Computed values

| Formula | Space group | System | Method | Result |
|---|---|---|---|---|
| AgAl₂O₃I | Cm | - | MGGAC | calculated smallest direct gap 0.227 eV |
| Li4S3OH4 | Pm | - | r2SCAN | mean electron mass 0.88 m_e |
| RbCsAg₃AuSb₂ | Cm | - | PBEsol | mean electron mass 0.31 m_e |
| CoPtCu₁₀ | C2/m | P = 3 GPa | PBEsol | lowest optical phonon at the zone centre (negative if imaginary) 99.90 cm⁻¹ |
| Ti₅Nb₃ | P4/mmm | - | WC | density of states within about 0.2 eV of the Fermi level 1.803 states/eV per atom |
| WMoSe₃Te | P3m1 | - | LDA+SOC | calculated band gap 0.6 eV |
| Be₂ZnCdSe₄ | Pm | - | HSE06 | calculated band gap 2.8 eV |
| Lu3CuO6 | P-1 | +2% uniaxial strain along [100] | LDA | calculated smallest direct gap 0.846 eV |